First-principles data

ordered Hf0.5Zr0.5O2 (space group P2_1), rhenium atom occupying a zirconium lattice site (ReZr), chemically ordered alloy
functional: G0W0 from r2SCAN + r2SCAN relaxation energies
remark: spin-orbit coupling matters here, and is left out; less sure for a partly filled d or f shell; a charge may not be stable; the host's gap may be too narrow; not converged with the cell's size; not checked against measurements
ε(-2/-3) − Ev: 4.87 eV

gas-phase reaction RuCp2 + Si(OCH3)(OSiH3)3 → Ru(CH3O)Cp + Si(OSiH3)3(cyclo[CHCHCHCHCH]), second reactant: a molecular model of a methoxy group; surface modeled: silica
functional: transition-state theory with Eckart tunneling on PBE0-D3(BJ)//ωB97X-D3(BJ)
remark: not checked against measurements; another of the model's groups binds in the highest saddle, which may lie too low; a lower saddle may exist
decadic logarithm of the reaction rate constant in cm³ per molecule per second at 100 °C in the high-pressure limit: -59.4
decadic logarithm of the reaction rate constant in cm³ per molecule per second at 200 °C in the high-pressure limit: -50.5
decadic logarithm of the reaction rate constant in cm³ per molecule per second at 300 °C in the high-pressure limit: -44.6
decadic logarithm of the reaction rate constant in cm³ per molecule per second at 400 °C in the high-pressure limit: -40.3

Mo(CO)6 adsorbed on bare Cu(100), coverage 0.99 per nm², intact
functional: vdW-DF2
remark: the same calculation in r2SCAN+rVV10 missed its lab check; at best metastable, as a reacted form is lower in r2SCAN+rVV10
adsorption energy (negative if bound): -0.34 eV

elementary step NH3* → NH2* + H* on CH2CHCHCH2-covered Mo(110) with 1.8 preadsorbed CH2CHCHCH2 per nm², lateral cell area: 1.12 nm²
functional: rev-vdW-DF2
remark: not checked against measurements; the layer has a lower arrangement that the search missed
ΔE_rxn (species adsorbed separately): -1.14 eV

F dopant at the O site of amorphous In-Zn-O with cation ratio In:Zn = 2:1, at the position of a host O atom formerly bound to In (2.09 Å), In (2.09 Å) and In (2.12 Å)
functional: DD-PBE0
remark: a learned potential made the glass; not checked against measurements; one site in one model
Fermi level, counted upwards from the conduction band minimum, at which the ion takes two electrons and parts into a neutral O vacancy and a distant ion (charge +1): 0.68 eV

interstitial H near the HfO2/GaAs(001) interface, the GaAs being Ga-terminated, 4.4 Å into the amorphous HfO2 from interface 2, the lower cation-terminated (001) face of GaAs against HfO2, bonded to 1 O at charge +1, bonded to 2 Hf at charge -1, Fermi level at the VBM of GaAs, against H2 molecules
functional: HISS
remark: one site in one model; includes a wider rearrangement of the stack; not checked against measurements
E_f (q = +1): -2.20 eV

a-HfO2 with 6.7 surface OH sites per nm², band of the Hf-O stretch of OH bonded to Hf (mixed with the bend of OH bonded to Hf; 2 modes per cell) at the reacting site before the step O-H* + MoO2Cl2 → O-MoO2Cl* + HCl, A_cell = 1.2 nm²
functional: r2SCAN+rVV10
remark: such values missed their lab check in r2SCAN+rVV10; one small patch, and a learned potential made the glass
harmonic band position averaged over modes with intensities as weights: 568 cm⁻¹

bulk MnCl2 (space group R-3m), etch reaction MnCl2(s) + HBr(g) → MnClBr(g) + HCl(g)
functional: r2SCAN+rVV10
overall reaction energy per atom removed: 2.19 eV

H-terminated Si(001)-(2×1) under −1.5% in-plane strain, neutral Bi atom on Si's site, lateral cell area of 2.29 nm²
functional: HSE06-D3(BJ)//r2SCAN+rVV10
remark: r2SCAN+rVV10 missed its lab check; its electronic state is in doubt
ΔE_seg(9→1), site H lost to the gas phase as ½ H2, negative = favourable: -1.76 eV

Si–O bond cleavage in the borosilicate glass cluster model Si(OH)3–OB(OH)3⁻ by aqueous H2PO4⁻, extra explicit waters: 3, etchant: 1 M, mechanism: associative
functional: r2SCAN-D4/SMD//B3LYP-D4
remark: this method missed its lab check; continuum solvation is poor at so high a charge
Gibbs free energy of activation ΔG‡ at 25 °C for the greatest climb from the reactants or any previously reached minimum: 52.1 kJ mol⁻¹
lg(k/s⁻¹) per bond from Eyring theory at 25 °C and c(etchant) = 1 mol/L: 3.7

Ca-doped layered hexagonal ZnO (8.33% of cation sites, layers held flat), wz (0001) in-plane lattice, ε∥ = +2%, 1 SQS, Zn44Ca4O48
functional: r2SCAN+rVV10
remark: not checked against measurements
cell length a: 3.337 Å
unit-cell dimension along the c axis: 4.697 Å

polar orthorhombic HfO2 (space group Pca2_1) with 6.25% of the cations replaced by La and 6.25% by Ta, 0% biaxial strain relative to the polar phase's (001) plane, lowest-energy orientation for this phase, one Hf28La2Ta2O64 SQS cell
functional: r2SCAN+rVV10
remark: not checked against measurements
ΔE relative to the polar Pca2_1 film: 0.0 meV per formula unit

In-Ga-Zn oxide (amorphous, 2:1:2 metal atomic ratio), O atom (bonded to 2 In and 2 Ga; 3.38 Å from the defect) at an O vacancy (charge 0; the missing O was bonded to 2 In and 1 Zn; nearest metals In at 1.9 Å, Zn at 2.3 Å, Zn at 2.6 Å, In at 2.7 Å and Zn at 3.2 Å)
functional: LAK on r2SCAN geometries
remark: such values missed their lab check; a learned potential made the glass; it may ionize in a larger cell
¹⁷O quadrupole coupling constant (C_Q): 3.54 MHz

fivefold site of GaF3(01-12), reaction Ga(N2H4)* + 3 F* → Ga vacancy + GaF3(N2H4)(g) at a top Ga atom (originally bonded to 5 F), A = 2.01 nm² per surface cell
functional: HSE06-D3(BJ)//r2SCAN+rVV10
remark: not checked against measurements
energy change on desorption of the etch product: 4.99 eV

gaseous NHSiMe3, name: trimethylsilylaminyl radical
functional: binary-encounter-Bethe (BEB) theory on G0W0 levels//ωB97X-D3(BJ)
remark: not checked against measurements
electron collisional ionisation rate coefficient in a Maxwellian plasma with kT_e = 2 eV: 2.7e-16 m³/s
electron collisional ionisation rate coefficient in a Maxwellian plasma with kT_e = 3 eV: 2.6e-15 m³/s
electron collisional ionisation rate coefficient in a Maxwellian plasma with kT_e = 5 eV: 1.9e-14 m³/s
electron collisional ionisation rate coefficient in a Maxwellian plasma with kT_e = 10 eV: 1e-13 m³/s

monoclinic Ga2O3, indium–zirconium complex (InGa–ZrGa), charge state +1, at the Ga site coordinated by 6 O at 1.94–2.07 Å
functional: r²SCAN
remark: such values missed their lab check
initial-state O 1s core-level binding-energy shift relative to the perfect crystal, averaged over 2 atoms 1.4 Å from the defect center: 0.37 eV
O 1s binding energy shift from the defect-free crystal in the initial-state approximation, for one atom 2.5 Å from the defect centre (lower value of 2 site types at this distance): 0.31 eV
initial-state chemical shift of the oxygen 1s binding energy, referenced to the perfect lattice, for the atom with the higher value of 2 distinct kinds lying 2.5 Å from the centre of the defect: 0.70 eV
initial-state O 1s core-level binding-energy shift relative to the perfect crystal, averaged over 2 atoms 2.6 Å from the defect center: 0.36 eV
O 1s binding energy shift from the defect-free crystal in the initial-state approximation, for one atom 3.3 Å from the defect centre (lower value of 2 site types at this distance): 0.60 eV
initial-state chemical shift of the oxygen 1s binding energy, referenced to the perfect lattice, for the atom with the higher value of 2 distinct kinds lying 3.3 Å from the centre of the defect: 0.66 eV

outward H diffusion at the (0001) facet of ferromagnetic Co, 10.5 atoms of H per nm² adsorbed (5 per cell), weakest-bound atom's move from its most favourable site 2.15–4.3 Å below the surface to its most favourable site at most 2.15 Å below, the others remaining on the surface, no tunnelling contribution
functional: BEEF-vdW + harmonic transition-state theory on rescaled rev-vdW-DF2 geometries and vibrations
remark: not checked against measurements
log₁₀ rate constant (s⁻¹) at 200 °C: 6.2
log₁₀ rate constant (s⁻¹) at 300 °C: 7.4
log₁₀ rate constant (s⁻¹) at 400 °C: 8.3

amorphous Al2O3 with 7.2 OH per nm², band of the bend of OH bonded to two Al (the 3rd highest in wavenumber of 4 such; one mode per cell) at the reacting site after the step O-H* + HfCl4 → O-HfCl3* + HCl, 1.1 nm² cell
functional: r2SCAN+rVV10
remark: one small patch, and a learned potential made the glass; other bonds also changed, which the equation doesn't show; the product may have lower forms
contribution of the assigned motion to the band: 77 %

gaseous Ru(vtms)(CO)4, name: tetracarbonyl(vinyltrimethylsilane)ruthenium
functional: r2SCAN-D4//ωB97X-D3(BJ)
remark: not checked against measurements
IE_v: 8.03 eV
adiabatic ionisation energy: 7.38 eV
adiabatic electron affinity (EA_a): 1.03 eV
vertical detachment energy of the anion: 2.10 eV

Al(111) (clean surface), ordered monolayer of the phosphonic acid C18H39O3P (R-PO(OH)2 → RPO3H* + ½ H2, R = octadecyl)
functional: rev-vdW-DF2
remark: this kind of calculation missed its lab check
surface coverage that minimizes the energy per molecule (out of 3.63, 4.15 and 4.84): 3.63 molecules/nm²

monoclinic ZrO2 (space group P21/c), N on O's site next to Ta on Zr's site, charge -1, spin 1/2, on the O site with 4 Zr at a mean 2.21 Å, about C1 symmetry
functional: r2SCAN on HSE06 geometries
total spin population on the N atoms: 0.03 electrons
total spin population on the O atoms: 0.22 electrons
total spin population on the Ta atoms: 0.52 electrons
total spin population on the Zr atoms: 0.23 electrons

amorphous InGaZnO4, In atom (neighbours O at 2.09, 2.09, 2.11, 2.15 and 2.29 Å; nearest metal Zn at 3.10 Å; 4.93 Å from the defect) at an O vacancy holding one H (charge 0; as H on metal; the missing O was bonded to 3 In; nearest metals In at 2.0 Å, In at 2.2 Å, In at 2.3 Å, Zn at 3.1 Å and In at 3.1 Å)
functional: LAK on r2SCAN geometries
remark: a learned potential made the glass; the structure isn't a minimum in HSE06; it may ionize in a larger cell; this form is never the stable one in HSE06
Ns↑ − Ns↓ in the atom's PAW sphere: 0.003 electrons
α minus β p-electron population in the atom's PAW sphere: 0.000 electrons
nd↑ − nd↓ in the atom's PAW sphere: 0.000 electrons

4H-SiC, Mn on C's site, 4H polytype, quasi-cubic (k) C site, charge +1, 2 unpaired electrons, Mn relaxed off the site, like an interstitial beside a vacancy
functional: GGA-PBEsol
remark: from a small supercell, whose images affect the defect strongly
interatomic distance from Mn to each of its 3 nearest Si among the neighbours of Mn and of its original site: 2.14 Å
Mn–Si bond-stretching force constant k (3 closest Si among the neighbours of Mn and of its original site): 13.9 eV/Å²
d(Mn–C) for the nearest C atom among the neighbours of Mn and of its original site: 2.22 Å
Mn–C stretching force constant for the nearest C among the neighbors of Mn and of its initial site: 4.0 eV/Å²
manganese–carbon separation (2nd–3rd closest C atoms neighbouring Mn or its initial position): 2.26 Å
longitudinal force constant between Mn and each of the 2nd to 3rd nearest C atoms neighboring it or its starting site: 2.8 eV/Å²

aqueous cleavage of the Zn-O bond of Zn(OH)(H2O)2-OZn(OH)(H2O)2 (a cluster model of an oxide of In, Ga, Zn or Sn, such as IGZO or ITO) by water (helped by NH3), with 3 extra water molecules treated explicitly, 1 mol L⁻¹ etchant, via hydrolysis
functional: ωB97M-V/C-PCM//B3LYP-D4
remark: this method missed its lab check; includes the metal's uptake of water; the metal may hold too few waters; forms with a further bridge, which can be much lower, were left out
Gibbs energy of the activated complex for zinc–oxygen bond rupture minus that of the isolated reactants at 25 °C: 5.8 kJ mol⁻¹

solid tungsten formation via WOCl4(g) + 1/2 CH3CH(CH3)OH(g) → W(s) + 3/2 CO(g) + 4 HCl(g)
functional: ωB97M(2) with measured sublimation enthalpies
remark: the same calculation in ωB97M-V missed its lab check
reaction enthalpy at 298 K: 3.24 eV

CH4/NiAl(100) (Al-terminated)
functional: rev-vdW-DF2
remark: this method missed its lab check
adsorption energy E_ads (negative = bound): -0.10 eV

α-In2Se3-type GaInS2Se monolayer, atomic planes S/Ga/Se/In/S from bottom to top, polar starting point (bottom metal in tetrahedra, top metal in octahedra), relaxed
functional: r2SCAN+rVV10
remark: not checked against measurements; another form is lower than the polar one
d(Ga–Se) for 4-fold coordinated Ga: 2.31 Å
d(Ga–S) for 4-fold coordinated Ga: 2.39 Å
d(In–S) for 6-fold coordinated In: 2.52 Å
d(In–Se) for 6-fold coordinated In: 2.81 Å

one chlorine atom introduced into the amorphous Ta50C25N25 structure, in one cell, at the highest saddle of the easiest endless path, with nearby atoms Ta 2.34, Ta 2.35, Ta 2.35, N 2.57, Ta 2.57 Å away, without zero-point energy
functional: PBEsol on rescaled r2SCAN geometries
remark: not checked against measurements; the glass itself settled at a site, which makes this unsure; a most stable site has a host atom moved to another place, and a lower one may have been missed; for H in metallic glasses such barriers are mostly above the measured ones; a learned potential made the glass
activation energy for diffusion: 3.59 eV

cubic AlRu (space group Pm-3m), hafnium atom occupying an aluminum lattice site (HfAl)
functional: r²SCAN
remark: not checked against measurements
Hf impurity formation energy, referenced to bulk Hf and bulk Al: -0.32 eV

rupture of the Zr–N linkage of ZrF3-NHZr(OH)3, a molecular model of the oxidised zirconium nitride surface, by the F⁻ anion in aqueous medium, 3 additional explicit water molecules, 1 M etchant, pathway in which the metal first binds the incoming group
functional: ωB97M-V/C-PCM//B3LYP-D4
remark: this method missed its lab check; the metal has fewer neighbors than in many solids, so may react far more easily than its film; the metal may hold too few waters; ωB97M-V's barriers on metals are below measured ones; forms with a further bridge, which can be much lower, were left out
Gibbs free energy of activation ΔG‡ at 25 °C for the greatest climb from the reactants or any previously reached minimum: 89.1 kJ mol⁻¹
lg(k/s⁻¹) per bond from Eyring theory at 25 °C and c(etchant) = 1 mol/L: -2.8

short-circuited RuO2(100)/Pca2_1-Hf0.5Zr0.5O2(001)/RuO2(100) heterostructure with each electrode terminated by its O plane, 8 cation planes thick, ordered alloy, rutile RuO2 strained to fit the film, abrupt single-domain model, polarization counted from cubic fluorite, with 1/2 O removed and 1/2 F added for each outermost cation at its top interface, polarized toward the top interface, planes counted from the interface that the polarization points away from
functional: r2SCAN+rVV10
remark: not checked against measurements; an electrode reconstructed
average Bader charge of the cations in cation plane 7: 2.67 e
average Bader charge of the cations in cation plane 8: 2.63 e

zircon (ZrSiO4), boron atom occupying a silicon lattice site (BSi)
functional: DD-RSH-CAM
dNN(B–O) at q = +2: 1.32 Å
B off-site displacement, q = +2: 0.54 Å
dNN(B–O) at q = +1: 1.37 Å
B off-site displacement, q = +1: 0.38 Å
dNN(B–O) at q = 0: 1.44 Å
B off-site displacement, q = 0: 0.21 Å